First-principles data

ZnCuNiSr (R3m) by MACE-MPA-0 (machine-learned potential) → c44 13.24 GPa, ν_H 0.272, speed of sound (longitudinal, polycrystalline) 3.833 km s⁻¹, transverse sound velocity v_t of the polycrystalline aggregate 2.146 km s⁻¹, Debye temperature from elastic wave velocities 258.4 K
Ta3NbTi2N6 (R3) by PET-OMat-S (machine-learned potential) → c44 167.9 GPa, ν_H 0.276, speed of sound (longitudinal, polycrystalline) 6.801 km s⁻¹, transverse sound velocity v_t of the polycrystalline aggregate 3.782 km s⁻¹, Debye temperature from elastic wave velocities 569.4 K
Zn3Cd3S2Se4 (P3m1) by PET-OMat-S (machine-learned potential) → c44 18.21 GPa, ν_H 0.325, speed of sound (longitudinal, polycrystalline) 3.986 km s⁻¹, transverse sound velocity v_t of the polycrystalline aggregate 2.029 km s⁻¹, Debye temperature from elastic wave velocities 230.1 K
SnIr2Y (I4/mmm) by MACE-MPA-0 (machine-learned potential) → c44 77.36 GPa, ν_H 0.325, speed of sound (longitudinal, polycrystalline) 4.259 km s⁻¹, transverse sound velocity v_t of the polycrystalline aggregate 2.170 km s⁻¹, Debye temperature from elastic wave velocities 274.0 K